Computed values

[HSE06 ΔSCF on r2SCAN+rVV10 geometries] beta-Si₃N₄ (0001) (clean surface), surface N atom (bonded to H and 2 Si; 0.4 Å below the adsorbate-free surface's top heavy atom) beside reacted SiMe3(NMe2) (split into C4H11NSi (on N and Si), H (on N) and CH3 (on Si)), surface coverage 0.67 nm⁻² (remark: its lab check passed, but had no case like this; the surface is metastable, as it has a lower form; other products may be lower): N 1s binding energy (referenced to the vacuum level of the adsorbate-free surface, calibrated to one measured line) = 403.76 eV, N 1s relative binding energy (substrate line set to zero) = 1.10 eV
[PBEsol ΔSCF on r2SCAN+rVV10 geometries] amorphous HfO2 with 6.7 OH per nm², N atom (bonded to 2 C and Si) of intact adsorbed SiH3(NiPr2), coverage 0.84 per nm² (remark: its lab check passed, but had no case like this; one small patch, and a learned potential made the glass): N 1s binding energy (referenced to the vacuum level of the adsorbate-free surface, calibrated to one measured line) = 403.06 eV
[HSE06 ΔSCF on r2SCAN+rVV10 geometries] amorphous SiO₂ with 4.1 OH groups/nm², N atom (in C6H20AlN3; bonded to H, 2 C and Al; donating an H bond to O) of reacted Al(NMe2)3 (turned into C6H20AlN3 (with H2 from the slab, on O)), surface coverage 0.69 nm⁻² (remark: its lab check passed, but had no case like this; one small patch, and a learned potential made the glass; the surface is metastable, as it has a lower form; other products may be lower): N 1s binding energy (referenced to the vacuum level of the adsorbate-free surface, calibrated to one measured line) = 406.16 eV
[RPBE ΔSCF on r2SCAN+rVV10 geometries] clean Ru(0001) surface, N atom (bonded to Ru of the surface) of reacted NF3 (split into N (on Ru) and 3 × F (on Ru)), surface coverage 0.99 nm⁻² (remark: its lab check passed, but had no case like this; other products may be lower): N 1s XPS peak position on a Fermi-referenced binding-energy scale calibrated with one measured line = 396.87 eV